First-principles data

GGA-PBEsol gives an Al_In center (11-fold site) in ZrPtIn₅ (P4/mmm, no. 123) (1 out of 20) an energy of substitution of -0.29 eV.

LDA predicts that a Sn_Ga center in ordered Sc₃In₀.₅Ga₀.₅ (P4/mmm, no. 123) (1 out of 4) (remark: doubtful: it includes the strain energy of another functional's geometry) has an energy of substitution of -0.49 eV.

r²SCAN predicts that a Nb_V center in VMnCoSi (F4̄3m, no. 216) (1 out of 8) (remark: doubtful) has an energy of substitution of 0.71 eV.

r²SCAN predicts that an Al_Hg center (site 2 of 2) in MgCd₃Hg₂Te₆ (C2, no. 5) (1 out of 6) (remark: doubtful) has an energy of substitution of 0.13 eV.

GGA-PBEsol predicts that a P_O center (2-fold site) in In₂Ti₂O₇ (C2/m, no. 12) (1 out of 21) has an energy of substitution of 6.76 eV.

GAM predicts that a Cs_Ba center (12-fold site) in Ba₃Ti₄O₉ (R3̄m, no. 166) (1 out of 6) (remark: doubtful: it includes the strain energy of another functional's geometry) has an energy of substitution of 1.73 eV.

HSE predicts that a Pb_Ti center (next to 6 N) in Ti₅Al₂CN₂ (R3̄m, no. 166) (1 out of 20) (remark: doubtful: it includes the strain energy of another functional's geometry) has an energy of substitution of 10.19 eV.

rVV10 predicts that Bi substituting for Sb (next to 1 Co, 1 Rh and 2 Sb) in RhCo3Sb12 (R-3) (1 in 24) (remark: doubtful: it includes the strain energy of another functional's geometry) has an energy of substitution of 0.34 eV.

OFR2 gives a Pd_Ni center (site 1 of 3) in TaNi₇ (P6̄m2, no. 187) (1 out of 21) (remark: doubtful: it includes the strain energy of another functional's geometry) an energy of substitution of -0.08 eV.

r2SCAN+rVV10 gives Cu substituting for Co (3-fold site) in Mn2Co21B6 (Fm-3m) (1 in 21) (remark: doubtful: it includes the strain energy of another functional's geometry) an energy of substitution of 0.32 eV.

optB86b-vdW predicts that a Pb_Ga center in BaIrGa₂ (P6₃/mmc, no. 194) (1 out of 16) (remark: doubtful: it includes the strain energy of another functional's geometry) has an energy of substitution of 0.68 eV.

GGA-PBEsol predicts that a Pd_Cu center in Co₄NiCu (P6̄, no. 174) (1 out of 6) has an energy of substitution of -0.06 eV.

r2SCAN+rVV10 predicts that a Si_Bi center in RbLi₂BiCl₆ (R3̄, no. 148) (1 out of 4) (remark: doubtful: it includes the strain energy of another functional's geometry) has an energy of substitution of 1.49 eV.

PET-MAD-S 1.6 (machine-learned potential) predicts that a Si_Ga center (next to 2 As and 2 P) in ordered GaP₀.₄As₀.₄Sb₀.₂ (C2, no. 5) (1 out of 15) has an energy of substitution of 0.98 eV.

HSE gives a Zn_Ni center in Mg₂Ni₃As (R3̄m, no. 166) (1 out of 12) (remark: doubtful: it includes the strain energy of another functional's geometry) an energy of substitution of 0.64 eV.

MACE-MPA-0 (machine-learned potential) gives an As_S center (site 1 of 2) in ordered ZrS₀.₅Se₁.₂₅Te₀.₂₅ (P3m1, no. 156) (1 out of 6) (remark: doubtful: it includes the strain energy of another functional's geometry) an energy of substitution of 2.19 eV.